First-principles data

Calculations on FeGa2Se4 (iron gallium selenide) (#121) with GGA-PBEsol yield a volume of 23.3 Å³/atom.

With AM05, we obtain for Cs5HBr4 (#87) (remark: doubtful: it includes the strain energy of another functional's geometry) an energy of formation of -1.47 eV/atom.

Calculations on ZnF2 (zinc fluoride) (#136) (using the MgF2 cell parameters) with GGA-PBEsol yield a mean distance to the nearest neighbour of 1.973 Å and a mean distance from the Zn site to its 6 nearest neighbours of 1.994 Å.

With GGA-PBEsol, we obtain for La4S2TeSeH4 (#12) (+1.6% (001) biaxial strain) an energy relative to the unstrained cell of 4.940 meV/atom and a mean in-plane stress, positive in tension of 2.549 GPa.

With HSE, we obtain for SrPbLaTaO6 (#8) (using the BaSrLaTaO6 cell parameters) a mean distance to the nearest neighbour of 2.137 Å and a mean distance from the Pb site to its 5 nearest neighbours of 2.584 Å.

With GGA-PBEsol, we obtain for the Sc-Ru-Co compound Sc2RuCo (#225) a mean Fermi velocity of 5.357 10⁵ m/s, a Drude plasma energy (mean over directions) of 5.972 eV and a resistivity times mean free path, ρλ (mean over directions) of 8.884 10⁻¹⁶ Ω m².

With r²SCAN+rVV10, we obtain for PtAgC4N4 (#63) (using the NiAgC4N4 cell parameters) a density of states within about 0.4 eV of the Fermi level of 0.272 states/eV per atom.

Calculations on Ba2CaF6 (barium calcium fluoride) (#71) with GGA-PBEsol yield a static permittivity of 10.1.